Simulation summary

crystal & space group & case & theory & remark & result \\
\hline
aqueous oxidation of the Si-Si bond of SiH-Si under the dimer of a nine-atom cage cut from Si(100) and capped with H (a cluster model of silicon) by HO2⁻ & - & 3 additional explicit water molecules, 1 M etchant, stepwise oxidation & ωB97M-V/SMD//B3LYP-D4 & this method missed its lab check; the vibrations don't confirm a saddle & Gibbs energy of the first transition state relative to the separated reactants (Si-O forms, 25 °C) 29.2 kJ/mol \\
W_In-H complex near the a-HfO2/a-In3GaZn2O8 interface & - & a-In3GaZn2O8 side of interface 1, d = 3.0 Å & HSE06 & one site in one model; the passivant doesn't stay bonded at the defect & net spin moment (charge state +4) 0.00 μB \\
Al_4 on NH-terminated TiN(111), NH filling every site of the next N layer & - & most stable three-dimensional or standing geometry & r2SCAN+rVV10 & an idealized termination & shortest Al-Al distance within the cluster 2.64 Å; shortest distance to a surface N atom 1.91 Å; net Bader charge on the cluster 4.50 e; net Hirshfeld spin moment on the cluster 0.7 μB; adhesion energy against the free cluster frozen in this shape (positive if bound) 7.34 eV \\
Al2O3-on-silicon system with (001) substrate orientation & - & Si dangling bond (backed by three Si) (charge +1; 1.0 Å into the Si from the interface; nearest its centre are Si at 0.0 Å, Si at 2.3 Å and Si at 2.3 Å) in a stack & PBEsol on HSE06 geometries & atoms' shifts narrowly missed their lab check; one small model of the interface & initial-state Si 2p binding-energy shift caused by the defect (mean over 2 atoms 3.5 Å from the defect's centre) 0.36 eV; initial-state Si 2p binding-energy shift caused by the defect (one atom 3.7 Å from the defect's centre) 0.31 eV; initial-state Si 2p binding-energy shift caused by the defect (mean over 2 atoms 4.0 Å from the defect's centre, the 3rd highest in value of 3 sorts there) 0.30 eV; initial-state Si 2p binding-energy shift caused by the defect (one atom 4.0 Å from the defect's centre, the 2nd highest in value of 3 sorts there) 0.37 eV; initial-state Si 2p binding-energy shift caused by the defect (one atom 4.0 Å from the defect's centre, the highest in value of 3 sorts there) 0.43 eV; initial-state O 1s binding-energy shift caused by the defect (one atom 4.1 Å from the defect's centre) 0.39 eV \\
a-InGaZnO4 (cooling rate 3 K/ps) & - & Ga atom (bonded to 4 O; 2.65 Å from the defect) at interstitial H (charge -1; as H on metal; nearest metals Ga at 1.7 Å, Zn at 1.9 Å, Ga at 2.4 Å, Ga at 2.6 Å and Ga at 3.2 Å) & LAK on r2SCAN geometries & such values missed their lab check; a learned potential made the glass; usually not the lowest form at this charge & quadrupole coupling C_Q of ⁷¹Ga 18.3 MHz \\
NH2 on 4H-polytype SiC(0001) whose top Si atoms each carry one OH & - & molecularly adsorbed at 1.02 per nm² & r2SCAN+rVV10 & an idealized termination & net Bader charge on the adsorbate 0.03 e; vacuum level shift on adsorption -0.35 eV; magnitude of the adsorbate's Hirshfeld spin moment 0.93 μB \\
diamond cubic silicon & - & Sn–Zn complex (Sn_Si–Zn_Si), charge -1, spin 1/2, about C3v symmetry, nucleus: Si with 4 Si at 2.35 to 2.36 Å, 7.67 Å from the atom with the most spin, mean of 3 alike & PBEsol on HSE06 geometries & - & net spin on the atom (in its Voronoi cell) 0.014 electrons \\
a-Ga-Zn-O (cation ratio Ga:Zn = 1:1) & - & Zn atom (neighbours O at 1.93, 2.10 and 2.11 Å; H at 1.58 Å; nearest metal Ga at 2.84 Å; 1.58 Å from the defect) at an O vacancy holding one H (charge 0; as H on metal; the missing O was bonded to 1 Ga and 2 Zn; nearest metals Zn at 1.5 Å, Zn at 2.1 Å, Ga at 2.7 Å, Ga at 3.0 Å and Ga at 3.4 Å) & r²SCAN & a learned potential made the glass; this form is never the stable one in HSE06 & net s spin on the atom (in its PAW sphere) 0.002 electrons; net p spin on the atom (in its PAW sphere) 0.001 electrons; net d spin on the atom (in its PAW sphere) 0.000 electrons \\
an N vacancy near the interface of Si3N4 on the polar faces of GaN & - & 1.2 Å into the amorphous Si3N4 from interface 1, the Ga face, (0001), of GaN against Si3N4, at a site bonded to 1 Ga + 2 Si & HISS & one site in one model; a metastable level in HSE06; the glass itself may hold the carrier; the same calculation in HSE06 missed its lab check & transition level above valence band of GaN (+2/+1) 0.92 eV \\
Ge(111) with a single hydrogen atom chemisorbed on each first-layer germanium atom & - & etch step (*Ge)SiHF2 + H2O(g) → *GeH + SiHF2(OH)(g) (H2O breaking the last Si-Ge back bond), simulation cell of 1.25 nm² & r2SCAN+rVV10 & its k-points omit Γ, so the gap may be too wide & highest occupied level of the slab (before the step, relative to vacuum) -4.89 eV; lowest unoccupied level of the slab (before the step, relative to vacuum) -3.41 eV; highest occupied level of the slab (after the step, with any gaseous product gone, relative to vacuum) -4.69 eV \\
TaN (tantalum nitride) & P-6m2 & WC structure, strained along the (0001) normal, in-plane lattice vectors fixed & r²SCAN & past the first instability in r2SCAN & strain energy (at 33% tensile strain) 1783.0 meV/atom; strain energy (at 36% tensile strain) 2017.6 meV/atom; strain energy (at 39% tensile strain) 2247.5 meV/atom \\
bixbyite indium oxide & - & H in an interstitial position, lowest formation energy configuration for each q & HSE06 & not checked against measurements & change in formation energy at a hydrostatic volume change of -1.5% (charge +1, Fermi level at the valence band top) 59 meV; change in formation energy at a hydrostatic volume change of +1.5% (charge +1, Fermi level at the valence band top) -58 meV; change in formation energy at -2% biaxial strain in the (001) plane in the most favourable orientation (charge +1, Fermi level at the valence band top) 52 meV; change in formation energy at +2% biaxial strain in the (001) plane in the most favourable orientation (charge +1, Fermi level at the valence band top) -80 meV; change in formation energy at -1% strain under uniaxial stress along [110] in the most favourable orientation (charge +1, Fermi level at the valence band top) 5 meV; change in formation energy at +1% strain under uniaxial stress along [110] in the most favourable orientation (charge +1, Fermi level at the valence band top) -18 meV \\
SiO2(101) (α-cristobalite, single SiOH: 4.9 nm⁻²) & - & Mo atom (in ClH3MoO3; bonded to 3 O and Cl, and to 2 O of the surface) of the adsorbed product of the step O-MoCl2(OH)2* + H2O → O-MoCl(OH)3* + HCl (earlier: MoCl5 binds at O-H and loses Cl as HCl, then H2O replaces the grafted group's Cl with OH, releasing HCl (twice)), adsorbed at an areal density of 0.61/nm² & PBEsol ΔSCF on r2SCAN+rVV10 geometries & not checked against measurements; the product may have lower forms; about the mean of a spin-split line; functionals disagree widely; less sure for a transition metal in a compound & core-level Mo 3d5/2 binding-energy shift (relative to Mo bonded to 6 C in gaseous hexacarbonylmolybdenum) 2.67 eV \\
lone Ru adatom at a square-microfaceted A step on Cu(111) & - & - & r2SCAN+rVV10 & this method missed its lab check on metal adatoms; the adatom is metastable, as it's lower once it enters or rearranges the surface & adsorption energy at the step's foot, from the free atom (negative if bound) -4.482 eV \\
pristine W(110) & - & intact adsorbed Ru(EtCp)2, adsorbed at an areal density of 0.88/nm² & r2SCAN on r2SCAN+rVV10 geometries & partly dissociated, with a bond stretched by over 18% & work function with the adsorbate 3.26 eV \\
interstitial oxygen in a stack of amorphous Al2O3 sandwiched between Pt(111) electrodes & - & at interface 2, 1.5 Å away from the last atomic plane of the electrode, 9.9×10¹³ cm⁻² & PBEsol & one site in one model & number of Bader electrons that the electrode gains from the defect -0.98; Bader charge of the O atom -1.11 e \\
the aqueous equilibrium [Ag(H2O)5]⁺ + C2H7NO ⇌ [Ag(C2H7NO)(H2O)]⁺ + 4 H2O & - & ligand, in any protonation state: ethanolamine & ωB97M-V/C-PCM//B3LYP-D4 with no outer waters & the same calculation in ωB97M-V/SMD missed its lab check; a structure keeps a stray imaginary mode & log10 of the binding constant at 25 °C 6.6 \\
reaction Ta(cyclo[CCHCHCHCH])(Cp)* → Ta(Cp)* + cyclo[CCHCHCHCH]* on Si-terminated TaSi2(10-12) & - & - & harmonic transition-state theory on RPBE//rev-vdW-DF2 & - & log10 of the forward rate constant in s⁻¹ (200 °C) 5.5; log10 of the forward rate constant in s⁻¹ (300 °C) 6.9; log10 of the forward rate constant in s⁻¹ (400 °C) 7.9; log10 of the backward rate constant in s⁻¹ (300 °C, per site at unit coverages) 0.8 \\
the gas-phase reaction Hf(NMe2)3(NEt2) → Hf(NHEt)(NMe2)3 + C2H4 & - & - & ωB97M(2)//PBE0-D3(BJ) & not checked against measurements & reaction enthalpy at 298 K 85.3 kJ/mol \\
heavily S-doped GaN (P6₃mc) at a doping level of 6.1×10²⁰ cm⁻³ (1.39% of N replaced) & - & periodic dopants in the neutral charge state, lattice vectors of the r2SCAN-relaxed undoped host, spin-orbit effects omitted & r²SCAN & not checked against measurements & Fermi level above the conduction band edge 0.960 eV \\
a shorted capacitor of wurtzite Al0.67Sc0.33N (0001) between Mo(110) electrodes & - & 8 cation planes thick, ordered alloy with zigzag chains of the rarer cation, bcc Mo strained to fit the film, abrupt single-domain model & HSE06 band edges on the r2SCAN+rVV10 line-up & this method missed its lab check & electron barrier (interface that the polarization points away from) 1.40 eV; electron barrier (interface that the polarization points toward) 1.77 eV; hole barrier (interface that the polarization points away from) 2.86 eV; hole barrier (interface that the polarization points toward) 2.49 eV \\
pre-reactive complex in the gas-phase reaction of HfI4 with SiH3OH to give Hf(OSiH3)I3 and HI & - & singlet; second reactant: a molecular model of a lone silanol, in its smallest model; surface modeled: silica & PBE0-D3(BJ)//ωB97X-D3(BJ) & not checked against measurements & enthalpy at 298 K relative to the separated reactants -59.1 kJ/mol \\
reaction 2 Ru(C6H6)(chd)(g) + 3 SiH4(g) → Ru2Si3(s) + 4 C6H6(g) + 8 H2(g) & - & chd: 1,3-cyclohexadiene & ωB97M-V with measured sublimation enthalpies and rev-vdW-DF2's formation energy of the solid & this method missed its lab check & reaction enthalpy at 298 K -6.34 eV \\
CH2CO(ads) → CH2C(ads) + O(ads) on the Ru(10-11) surface & - & - & harmonic transition-state theory on RPBE//rev-vdW-DF2 & - & log10 of the forward rate constant in s⁻¹ (200 °C) 4.7; log10 of the forward rate constant in s⁻¹ (300 °C) 6.2; log10 of the forward rate constant in s⁻¹ (400 °C) 7.3; log10 of the backward rate constant in s⁻¹ (300 °C, per site at unit coverages) -2.1; log10 of the reaction probability per collision from the gas (300 °C) -0.1 \\